Simulation summary

| Crystal | System | Method | Remark | Result |
|---|---|---|---|---|
| polar orthorhombic (Pca2_1) HfO2, Y on 3.12% of cation sites, Sc on 3.12% of cation sites, compensating O vacancies on 1.56% of O sites | unstressed, disorder represented by a single Hf30YScO63 quasirandom cell | PBEsol | - | mean static permittivity (at fixed strain) 22.1; static permittivity along the long axis a (at fixed strain) 19.7; static permittivity along b (at fixed strain) 23.9; static permittivity along the polar axis c (at fixed strain) 22.6 |
| monoclinic (P21/c) Hf0.5Zr0.5O2 with La on 6.25% of the cation sites and compensating vacancies on 1.56% of the O sites | clamped to the polar phase's (111) plane at +3% biaxial strain, in its own lowest orientation, one quasi-random Hf15Zr15La2O63 cell | PBEsol | not checked against measurements | mean static permittivity (at fixed strain) 21.7; static permittivity normal to the film (at fixed strain, with its long axis at about 55° to the film's normal, its twofold axis at about 55° to the film's normal and the normal within its obtuse angle) 21.4; mean optical permittivity 5.23; lowest principal static permittivity (at fixed strain) 18.0; middle principal static permittivity (at fixed strain) 22.2; highest principal static permittivity (at fixed strain) 24.8 |